Within DFT (r2SCAN), Cr₂Cu₅Ga₃ intermetallic (space group P2₁/m) is found to have a largest atomic magnetic moment of 3.23 μ_B, a μ_0M_s of 0.00 T and a magnitude of the spin polarisation of the Fermi-level density of states of 0.00 %.
The (0001) surface of tungsten rhenium osmium carbide (WRe₂Os₂C₂) (space group P6₃/mmc) was studied in DFT (r2SCAN), where its surface energy per unit area equals 2.98 J/m^2.
Cs₂Cm₂O₅ (space group Pbam) was studied in DFT (r2SCAN), where its atomic volume equals 20.4 Å³/atom.
Within DFT (r2SCAN), dimanganese boride (space group P6₂22) is found to have a shear modulus G of 183 GPa and an elastic modulus (E) of 429 GPa.